## Pt5Se8Te2 [P3m1], neutral Se vacancy (site 8 of 8), 45-atom cell, from the pure elements
PET-MAD-S 1.6 (machine-learned potential) results
remark: doubtful: it includes the strain energy of another functional's geometry
E_form: 1.84 eV

## Al2Ga6P5Sb3 [R3m], neutral aluminum vacancy (site 2 of 2), 48-atom supercell, elemental reference states
PET-OMAD-S (machine-learned potential) results
E_form: 1.38 eV

## InGa7Se5S3 [P3m1], neutral S vacancy (site 2 of 3), 48-atom cell, from the pure elements
r²SCAN+D3(BJ) results
E_form: 2.35 eV

## PdSe6Br2 [P-1], neutral Br vacancy, 27-atom cell, from the pure elements
r²SCAN+D3(BJ) results
E_form: 2.33 eV

## Ca3STe2 [P63/mmc], neutral sulfur vacancy, 36-atom supercell, elemental reference states
PBEsol results
E_form: 4.78 eV

## Si3TiWZr3 [P-6c2], neutral silicon self-interstitial, 32-atom supercell, elemental reference states
HSE06 results
remark: doubtful: it includes the strain energy of another functional's geometry
E_form: 0.18 eV

## Bi2TiZr6 [P31m], neutral zirconium-on-bismuth antisite defect, 27-atom supercell, elemental reference states
r2SCAN results
E_form: 2.58 eV

## AgAl2Co2 [R3m], neutral cobalt vacancy (next to 6 Al and 6 Co), 35-atom supercell, elemental reference states
r2SCAN results
E_form: 1.23 eV

## Co5Zr [F-43m], neutral cobalt vacancy (16-fold site), 24-site supercell, μ_Co at the Co-rich limit
MACE-MPA-0 (machine-learned potential) results
E_form: 1.54 eV

## ScZrIrAg [F-43m], neutral Zr-on-Ag antisite, 32-atom cell, from the pure elements
HSE06 results
remark: doubtful: it includes the strain energy of another functional's geometry
E_form: 0.78 eV

## InN8Sc7 [Pmmm], neutral nitrogen vacancy (site 5 of 5), 32-atom supercell, elemental reference states
MACE-MPA-0 (machine-learned potential) results
E_form: 2.11 eV

## N5Nb4V [P-6m2], neutral hydrogen interstitial, 40-atom supercell, elemental reference states
vdW-DF2 results
remark: doubtful: it includes the strain energy of another functional's geometry
E_form: 1.17 eV

## Ba2Ga6PdPt [R-3m], neutral palladium vacancy, 40-atom supercell, elemental reference states
HSE06 results
remark: doubtful: it includes the strain energy of another functional's geometry
E_form: 2.04 eV

## Zr6GaAl [P-6m2], neutral Zr vacancy (site 2 of 2), 24-atom cell, from the pure elements
LDA results
remark: doubtful: it includes the strain energy of another functional's geometry
E_form: 2.31 eV

## MgZnSe2 [Cm], neutral O interstitial, 24-atom cell, from the pure elements
SCAN results
remark: doubtful: it includes the strain energy of another functional's geometry
E_form: -0.95 eV

## Cu2GaNiSc4 [R-3m], neutral gallium vacancy, 32-atom supercell, elemental reference states
MACE-MPA-0 (machine-learned potential) results
E_form: 2.03 eV

## MgCd2ZnSe4 [P-42m], neutral Cd interstitial, 32-atom cell, from the pure elements
HSE06 results
E_form: 2.69 eV

## Al2As7GaIn4 [R3m], neutral aluminum vacancy (site 2 of 2), 42-atom supercell, elemental reference states
SevenNet-0 (machine-learned potential) results
E_form: 2.40 eV

## Au3Mn2Pd [Cmmm], neutral gold vacancy (next to 4 Au, 6 Mn and 2 Pd), 36-atom supercell, elemental reference states
N12 results
remark: doubtful: it includes the strain energy of another functional's geometry
E_form: 1.84 eV

## monoclinic BaCO3 [P21/m], neutral copper interstitial, 40-atom supercell, elemental reference states
SCAN+rVV10 results
remark: doubtful: it includes the strain energy of another functional's geometry
E_form: 4.13 eV

## Nb14RhW [Cmmm], neutral tungsten-on-niobium antisite defect (site 3 of 6), 32-atom supercell, elemental reference states
r2SCAN results
E_form: -0.06 eV

## LaPd12Y3 [P4/mmm], neutral lanthanum-on-yttrium antisite defect (site 1 of 2), 32-atom supercell, elemental reference states
r2SCAN results
E_form: 0.27 eV

## AgCoH6K2 [P-3m1], neutral silver-on-potassium antisite defect, 30-atom supercell, elemental reference states
HSE06 results
remark: doubtful: it includes the strain energy of another functional's geometry
E_form: 1.86 eV

## Si8Ta2TiV [C2], neutral silicon vacancy (next to 2 Si, 2 Ti and 2 V), 36-atom supercell, elemental reference states
PBEsol results
E_form: -0.55 eV

## CoCu3Ni4 [P2/m], neutral copper vacancy (next to 2 Co, 3 Cu and 7 Ni), 32-atom supercell, elemental reference states
SevenNet-l3i5 (machine-learned potential) results
E_form: 1.29 eV

## GaMg14Sn [P-6m2], neutral gallium-on-magnesium antisite defect (next to 12 Mg), 32-atom supercell, elemental reference states
r2SCAN results
E_form: -0.39 eV

## Ge2Pd3Pt3Si [P3], neutral silicon-on-germanium antisite defect (3-fold site), 27-atom supercell, elemental reference states
PBEsol results
E_form: -0.61 eV

## AlAsGa3P3 [Pm], neutral phosphorus vacancy (next to 4 Ga), 32-atom supercell, elemental reference states
PET-OMat-S (machine-learned potential) results
E_form: 2.97 eV

## AlAs6In5 [R3], neutral copper interstitial, 24-atom supercell, elemental reference states
LDA results
remark: doubtful: it includes the strain energy of another functional's geometry
E_form: 1.37 eV

## Hf3Ir12Sc [P4/mmm], neutral iridium vacancy (site 3 of 5), 32-atom supercell, elemental reference states
MACE-MPA-0 (machine-learned potential) results
E_form: 2.56 eV

## Ga4Al4P5As3 [Pmm2], neutral As interstitial, 32-atom cell, from the pure elements
HSE06 results
remark: doubtful: it includes the strain energy of another functional's geometry
E_form: 3.61 eV

## Hf3Se6Te4Zr2 [P3m1], neutral selenium vacancy (site 1 of 6), 45-atom supercell, elemental reference states
r²SCAN+D3(BJ)+SOC results
remark: doubtful: it includes the strain energy of another functional's geometry
E_form: 4.13 eV